Task: estimate the DFT-r2SCAN result for AgAu2Zn8 in No. 71.
Answer: silver electric field gradient (V_zz) 3.31 ×10²¹ V/m² and η of the EFG at Ag 0.39

Q: What does r²SCAN+rVV10 give for ordered W0.75Mo0.25Te2 in No. 187?
A: The molybdenum electric field gradient (V_zz) is -7.12 ×10²¹ V/m², the η of the EFG at Mo is 0.00, the magnitude of the Mo quadrupole coupling constant is 3.79 MHz and the highest Mo NQR frequency is 1.14 MHz.

Q: What does DFT-r2SCAN give for Fe4Co8GaGe3 in No. 166?
A: The gallium electric field gradient (V_zz) is 0.42 ×10²¹ V/m², the η of the EFG at Ga is 0.00, the magnitude of the Ga quadrupole coupling constant is 1.74 MHz and the highest Ga NQR frequency is 0.870 MHz.

Q: What does r²SCAN+U give for BaCaMnF7 in No. 14?
A: The barium electric field gradient (V_zz) is 7.74 ×10²¹ V/m², the η of the EFG at Ba is 0.56, the magnitude of the Ba quadrupole coupling constant is 44.2 MHz, the highest Ba NQR frequency is 23.2 MHz, the calcium electric field gradient (V_zz) is 2.59 ×10²¹ V/m² and the η of the EFG at Ca is 0.41.

Q: What does DFT-r2SCAN give for Pt2NiAl in No. 139?
A: The nickel electric field gradient (V_zz) is -8.56 ×10²¹ V/m², the η of the EFG at Ni is 0.11, the magnitude of the Ni quadrupole coupling constant is 33.5 MHz, the highest Ni NQR frequency is 16.8 MHz, the aluminum electric field gradient (V_zz) is 0.66 ×10²¹ V/m² and the η of the EFG at Al is 0.87.

Q: What does r²SCAN+U give for SrLaCoMnO6 in No. 8?
A: The strontium electric field gradient (V_zz) is -1.95 ×10²¹ V/m², the η of the EFG at Sr is 0.17, the magnitude of the Sr quadrupole coupling constant is 14.4 MHz, the highest Sr NQR frequency is 2.39 MHz, the lanthanum electric field gradient (V_zz) is -3.90 ×10²¹ V/m² and the η of the EFG at La is 0.02.

Q: What does r²SCAN+U give for Pr3MoO7 in No. 19?
A: The molybdenum electric field gradient (V_zz) is -3.22 ×10²¹ V/m², the η of the EFG at Mo is 0.36, the magnitude of the Mo quadrupole coupling constant is 1.71 MHz and the highest Mo NQR frequency is 0.502 MHz.

Q: What does r²SCAN+U give for Bi4Cu3V2O14 in No. 2?
A: The vanadium electric field gradient (V_zz) is 1.92 ×10²¹ V/m², the η of the EFG at V is 0.22, the magnitude of the V quadrupole coupling constant is 2.42 MHz and the highest V NQR frequency is 0.515 MHz.